formula	symmetry	case	theory	remark	result	observed
BSSe₂W	R3m	point defect Hᵢ	r2SCAN+rVV10, against HSE06's band edges	-	EC − ED 0.59 eV; acceptor transition level relative to the valence band maximum 1.31 eV; depth of the defect's deepest level from the nearer band edge 0.59 eV; formation energy of interstitial H⁺ with the Fermi level at the valence band maximum 0.69 eV	-
MoN₃Nb	Cmcm	-	GGA-PBEsol	-	bulk elastic modulus 301 GPa	-
BaSrTeSe	R3m	-	evGW0	-	theoretical band-gap energy 3.3 eV	-
SrPb2SbAs	R3m	(11-20) surface	r2SCAN+rVV10	-	surface energy γ 0.7 J/m2	-
Sr3ThAl8	Pmma	-	r²SCAN	-	G 39 GPa; elastic modulus (E) 94 GPa	-
Pt₂Ti (0 0 1)	Immm	-	r²SCAN	-	surface energy γ 2.1 J/m2	-
NO₃Zr₈	C2/m	point defect v_N⁰	r²SCAN	-	total magnetic moment change ΔM upon vacancy formation 0.00 Bohr magnetons	-
Hf₃N₅RbTi	P2₁/m	-	r²SCAN	-	elongation of the Wulff shape 1.17; formation energy of a 5-nanometer particle -1.562 eV/atom	-
Ba₂Ca₂Cl₄FH₇Sr₂ (1 2 0)	Pccm	-	r²SCAN	-	surface energy γ 0.5 J/m2	-
AcTe₃	Cmcm	-	r2SCAN+rVV10	-	net magnetic moment μ 0.0 μ_B/atom	-
Ba₄Hf₂O₁₁Sc₂	Ima2	-	r²SCAN	-	G 69 GPa; elastic modulus (E) 175 GPa	-
Lu3Co	Pnma	-	r²SCAN	-	theoretical band-gap energy 0.0 eV	band gap 0 eV (a metal, no gap)
Zr2N	P4/mmm	-	r²SCAN	-	G 91 GPa; elastic modulus (E) 234 GPa	-
Gd₂O₇Pd₂	Fd-3m	-	r²SCAN	-	volume 12 Å³/atom	-
AuTiW₂ (0 0 1)	P4₂/mmc	-	r²SCAN	on (001), O next to Ti, H to Ti and W	E_ads(dissociated H₂O, adjacent fragments, r2SCAN) -2.55 eV	-
Ba₄Mn₄O₂₈P₇Sb	P1	-	r2SCAN+U	-	bulk elastic modulus 62 GPa	-